DFT results

In on Al's site near the interface of Al2O3 on As-terminated In0.5Ga0.5As(001) (5.1 Å into the amorphous Al2O3 from interface 1, the upper As-terminated (001) face of In0.5Ga0.5As against Al2O3, at a site bonded to 5 O) was studied in TASK (remark: one site in one model; includes a wider rearrangement of the stack; not converged with the cell's size; the same calculation in HSE06 missed its lab check), where its transition level above valence band of In0.5Ga0.5As (0/-2) equals 0.79 eV.